First-principles data

With LAK with a full core hole on r2SCAN geometries, we obtain for an O atom (of a hydroxyl; neighbours Zn at 1.97 Å (which has 4 O), Zn at 2.07 Å (4 O), Zn at 2.15 Å (4 O); H at 1.006 Å; 1.01 Å from the defect) at interstitial H (charge +1; as a hydroxyl; nearest metals Zn at 2.4 Å, Zn at 2.5 Å, Zn at 2.6 Å, In at 2.7 Å and Zn at 2.8 Å) in amorphous In-Zn oxide (In:Zn = 1:3) (remark: such values missed their lab check; a learned potential made the glass; includes a lasting rearrangement of the glass) a shift of the onset of the O K-edge absorption (relative to the same atom without the defect) of 1.93 eV and a shift of the centroid of the O K-edge absorption (relative to the same atom without the defect) of 0.85 eV.
Calculations on an O atom (neighbours In at 2.05 Å (which has 5 O), In at 2.15 Å (5 O), In at 2.31 Å (6 O), In at 2.54 Å (6 O); 2.59 Å from the defect) at an O vacancy (charge +2; the missing O was bonded to 3 In and 1 Zn; nearest metals In at 2.4 Å, In at 2.5 Å, Zn at 2.7 Å, In at 2.9 Å and Zn at 3.1 Å) in In-Ga-Zn oxide (amorphous, 5:1:6 metal atomic ratio) with r2SCAN with a full core hole (remark: such values missed their lab check; a learned potential made the glass) yield a shift of the onset of the O K-edge absorption (relative to the same atom without the defect) of -1.15 eV and a shift of the centroid of the O K-edge absorption (relative to the same atom without the defect) of -0.15 eV.
With r2SCAN with a full core hole, we obtain for an O atom (neighbours Ga at 1.79 Å (which has 4 O), In at 2.09 Å (5 O), In at 2.21 Å (4 O); 2.82 Å from the defect) at an O vacancy (charge 0; the missing O was bonded to 1 In, 1 Ga and 1 Zn; nearest metals In at 1.5 Å, Zn at 1.7 Å, Ga at 2.7 Å, Zn at 2.9 Å and Zn at 3.5 Å) in amorphous InGaZnO4 of low density (4.75 g/cm³) (remark: such values missed their lab check; a learned potential made the glass; includes a lasting rearrangement of the glass) a shift of the onset of the O K-edge absorption (relative to the same atom without the defect) of -0.51 eV and a shift of the centroid of the O K-edge absorption (relative to the same atom without the defect) of -0.02 eV.
With LAK with a full core hole on r2SCAN geometries, we obtain for an O atom (of a hydroxyl; neighbours Zn at 2.03 Å (which has 4 O), Zn at 2.11 Å (5 O), In at 2.28 Å (5 O); H at 1.002 Å; 1.0 Å from the defect) at interstitial H (charge +1; as a hydroxyl; nearest metals Zn at 2.4 Å, Zn at 2.5 Å, Zn at 2.7 Å, Ga at 2.9 Å and In at 2.9 Å) in In-Ga-Zn oxide (amorphous, 1:3:6 metal atomic ratio) (remark: such values missed their lab check; a learned potential made the glass) a shift of the onset of the O K-edge absorption (relative to the same atom without the defect) of 2.23 eV and a shift of the centroid of the O K-edge absorption (relative to the same atom without the defect) of 1.02 eV.
Calculations on an O atom (neighbours Zn at 1.94 Å (which has 4 O), In at 2.09 Å (5 O), In at 2.24 Å (6 O), Zn at 2.27 Å (4 O); 1.68 Å from the defect) at an O vacancy (charge +2; the missing O was bonded to 1 In and 3 Zn; nearest metals Zn at 1.9 Å, In at 2.1 Å, Zn at 2.2 Å, Zn at 3.1 Å and Zn at 3.2 Å) in amorphous InZnO_x (In/Zn = 1/1) with r2SCAN with a full core hole (remark: such values missed their lab check; a learned potential made the glass) yield a shift of the onset of the O K-edge absorption (relative to the same atom without the defect) of -0.52 eV and a shift of the centroid of the O K-edge absorption (relative to the same atom without the defect) of -0.01 eV.
Calculations on an O atom (of a hydroxyl; neighbours Ga at 1.86 Å (which has 4 O), In at 2.14 Å (5 O); H at 1.038 Å; 1.04 Å from the defect) at interstitial H (charge +1; as a hydroxyl; nearest metals Ga at 2.4 Å, In at 2.7 Å, Ga at 2.8 Å, In at 2.9 Å and In at 3.1 Å) in amorphous InGaO_x (In/Ga = 1/1) with LAK with a full core hole on r2SCAN geometries (remark: such values missed their lab check; a learned potential made the glass; includes a lasting rearrangement of the glass) yield a shift of the onset of the O K-edge absorption (relative to the same atom without the defect) of 1.62 eV and a shift of the centroid of the O K-edge absorption (relative to the same atom without the defect) of 1.39 eV.
Calculations on an O atom (of a hydroxyl; neighbours Zn at 1.99 Å (which has 4 O), Zn at 2.03 Å (4 O), Zn at 2.09 Å (4 O); H at 0.967 Å; 0.97 Å from the defect) at interstitial H (charge +1; as a hydroxyl; nearest metals Zn at 2.5 Å, Zn at 2.5 Å, Zn at 2.5 Å, Ga at 3.2 Å and Ga at 3.2 Å) in In-Ga-Zn oxide (amorphous, 1:2:1 metal atomic ratio) with r2SCAN with a full core hole (remark: such values missed their lab check; a learned potential made the glass) yield a shift of the onset of the O K-edge absorption (relative to the same atom without the defect) of 1.09 eV and a shift of the centroid of the O K-edge absorption (relative to the same atom without the defect) of 0.59 eV.
Calculations on an O atom (neighbours Ga at 1.80 Å (which has 4 O), Ga at 2.06 Å (6 O), In at 2.11 Å (5 O); 3.51 Å from the defect) at an O vacancy (charge 0; the missing O was bonded to 1 In, 1 Ga and 2 Zn; nearest metals Zn at 1.6 Å, Zn at 1.7 Å, In at 2.1 Å, Ga at 2.9 Å and Ga at 3.7 Å) in In-Ga-Zn oxide (amorphous, 1:1:2 metal atomic ratio) with r2SCAN with a full core hole (remark: such values missed their lab check; a learned potential made the glass; includes a lasting rearrangement of the glass) yield a shift of the onset of the O K-edge absorption (relative to the same atom without the defect) of -0.35 eV and a shift of the centroid of the O K-edge absorption (relative to the same atom without the defect) of -0.26 eV.
Calculations on an O atom (neighbours Zn at 2.11 Å (which has 4 O), In at 2.12 Å (5 O), Zn at 2.20 Å (5 O), In at 2.32 Å (5 O); 2.54 Å from the defect) at an O vacancy (charge +2; the missing O was bonded to 3 In; nearest metals In at 2.3 Å, In at 2.6 Å, In at 2.6 Å, Zn at 2.9 Å and In at 2.9 Å) in In-Ga-Zn oxide (amorphous, 5:1:3 metal atomic ratio) with r2SCAN with a full core hole (remark: such values missed their lab check; a learned potential made the glass) yield a shift of the onset of the O K-edge absorption (relative to the same atom without the defect) of -0.28 eV and a shift of the centroid of the O K-edge absorption (relative to the same atom without the defect) of 0.06 eV.
Calculations on an O atom (of a hydroxyl; neighbours Ga at 1.89 Å (which has 4 O), Ga at 1.99 Å (5 O); H at 0.985 Å; 0.98 Å from the defect) at interstitial H (charge +1; as a hydroxyl; nearest metals Ga at 2.4 Å, Ga at 2.5 Å, Ga at 2.8 Å, Ga at 3.3 Å and Ga at 3.3 Å) in amorphous Ga2O3 (a-Ga2O3) with r2SCAN with half a core hole (remark: such values missed their lab check; a learned potential made the glass; includes a lasting rearrangement of the glass) yield a shift of the onset of the O K-edge absorption (relative to the same atom without the defect) of 1.97 eV and a shift of the centroid of the O K-edge absorption (relative to the same atom without the defect) of 1.18 eV.
With r2SCAN with a full core hole, we obtain for an O atom (neighbours Ga at 1.87 Å (which has 5 O), In at 2.10 Å (6 O), In at 2.10 Å (5 O); 2.39 Å from the defect) at an O vacancy (charge +2; the missing O was bonded to 3 In and 1 Zn; nearest metals In at 2.4 Å, In at 2.4 Å, In at 2.5 Å, Zn at 2.5 Å and Zn at 3.2 Å) in In-Ga-Zn oxide (amorphous, 4:1:1 metal atomic ratio) (remark: such values missed their lab check; a learned potential made the glass) a shift of the onset of the O K-edge absorption (relative to the same atom without the defect) of -0.22 eV and a shift of the centroid of the O K-edge absorption (relative to the same atom without the defect) of 0.22 eV.
With LAK with a full core hole on r2SCAN geometries, we obtain for an O atom (neighbours Zn at 1.79 Å (which has 3 O), In at 2.06 Å (5 O), In at 2.06 Å (5 O); 3.19 Å from the defect) at an O vacancy (charge +2; the missing O was bonded to 2 In, 1 Ga and 1 Zn; nearest metals In at 2.1 Å, In at 2.3 Å, Ga at 2.4 Å, Zn at 2.9 Å and Ga at 3.3 Å) in amorphous In-Ga-Zn oxide (In:Ga:Zn = 3:1:2) (remark: such values missed their lab check; a learned potential made the glass; includes a lasting rearrangement of the glass) a shift of the onset of the O K-edge absorption (relative to the same atom without the defect) of -0.04 eV and a shift of the centroid of the O K-edge absorption (relative to the same atom without the defect) of 0.21 eV.
Calculations on an O atom (neighbours In at 2.12 Å (which has 5 O), In at 2.13 Å (5 O), In at 2.21 Å (5 O), In at 2.44 Å (6 O); 1.59 Å from the defect) at an O vacancy (charge +2; the missing O was bonded to 3 In; nearest metals In at 2.3 Å, In at 2.4 Å, In at 2.5 Å, In at 2.8 Å and Ga at 3.7 Å) in amorphous InGaO_x (In/Ga = 3/1) with r2SCAN with a full core hole (remark: such values missed their lab check; a learned potential made the glass) yield a shift of the onset of the O K-edge absorption (relative to the same atom without the defect) of 0.14 eV and a shift of the centroid of the O K-edge absorption (relative to the same atom without the defect) of -0.05 eV.
With LAK with a full core hole on r2SCAN geometries, we obtain for an O atom (neighbours Zn at 2.00 Å (which has 4 O), Zn at 2.02 Å (4 O), In at 2.18 Å (5 O), In at 2.25 Å (6 O); 2.7 Å from the defect) at an O vacancy (charge 0; the missing O was bonded to 2 Ga and 1 Zn; nearest metals Ga at 1.4 Å, Ga at 1.7 Å, Zn at 2.0 Å, Zn at 3.0 Å and In at 3.2 Å) in amorphous In-Ga-Zn oxide (In:Ga:Zn = 2:1:2) (remark: such values missed their lab check; a learned potential made the glass) a shift of the onset of the O K-edge absorption (relative to the same atom without the defect) of 0.03 eV and a shift of the centroid of the O K-edge absorption (relative to the same atom without the defect) of -0.12 eV.
Calculations on an O atom (neighbours Zn at 1.92 Å (which has 4 O), Zn at 2.08 Å (4 O), In at 2.14 Å (5 O), In at 2.15 Å (5 O); 3.33 Å from the defect) at an O vacancy (charge +2; the missing O was bonded to 3 In and 1 Zn; nearest metals Zn at 2.1 Å, In at 2.2 Å, In at 2.8 Å, In at 2.9 Å and Ga at 3.1 Å) in In-Ga-Zn oxide (amorphous, 2:1:1 metal atomic ratio) with r2SCAN with a full core hole (remark: such values missed their lab check; a learned potential made the glass; includes a lasting rearrangement of the glass) yield a shift of the onset of the O K-edge absorption (relative to the same atom without the defect) of 0.22 eV and a shift of the centroid of the O K-edge absorption (relative to the same atom without the defect) of -0.03 eV.
With r2SCAN with half a core hole, we obtain for an O atom (of a hydroxyl; neighbours Ga at 2.02 Å (which has 5 O), Zn at 2.07 Å (4 O), In at 2.48 Å (6 O); H at 0.979 Å; 0.98 Å from the defect) at interstitial H (charge +1; as a hydroxyl; nearest metals Ga at 2.5 Å, Zn at 2.6 Å, In at 2.8 Å, In at 2.8 Å and In at 3.0 Å) in In-Ga-Zn oxide (amorphous, 2:2:1 metal atomic ratio) (remark: such values missed their lab check; a learned potential made the glass) a shift of the onset of the O K-edge absorption (relative to the same atom without the defect) of 2.28 eV and a shift of the centroid of the O K-edge absorption (relative to the same atom without the defect) of 1.16 eV.